{"formula": "AlMoW4", "sg": "P4/mmm, No. 123", "xc": "PET-MAD-S 1.6 (machine-learned potential)", "volume per atom [Å³/atom]": 15.6}
{"formula": "CaLuRh2", "sg": "Cmmm, No. 65", "xc": "DFT (PBEsol)", "volume per atom [Å³/atom]": 18.6}
{"formula": "Al3Ti2Zn", "sg": "Cmmm, No. 65", "xc": "DFT (PBEsol)", "volume per atom [Å³/atom]": 15.3}
{"formula": "HfMoNb2", "sg": "Cmmm, No. 65", "xc": "BEEF-vdW", "volume per atom [Å³/atom]": 18.5}
{"formula": "RhTi2", "sg": "I4/mmm, No. 139", "case": "(100) biaxial strain, ε = +1%", "xc": "SCAN+rVV10", "volume per atom [Å³/atom]": 15.2}
{"formula": "Ga4AlAs5", "sg": "I-4", "xc": "r2SCAN meta-GGA", "volume per atom [Å³/atom]": 22.8}
{"formula": "CdMg2STe2", "sg": "C222, No. 21", "xc": "HSE06 hybrid DFT", "volume per atom [Å³/atom]": 26.9}
{"formula": "CdHgTe4Zn2", "sg": "Cm, No. 8", "case": "ε_[100] = -1%, uniaxial", "xc": "DFT (PBEsol)", "volume per atom [Å³/atom]": 30.8}